{"compound": "BaAs2", "space_group": "P21/m", "method": "DFT (r2SCAN)", "mean distance from the Ba site to its 10 nearest neighbours [Å]": 3.463}
{"compound": "Zn2BaCs2Se3S", "space_group": "Cm", "method": "hybrid DFT (HSE06)", "mean distance from the Ba site to its 10 nearest neighbours [Å]": 3.450}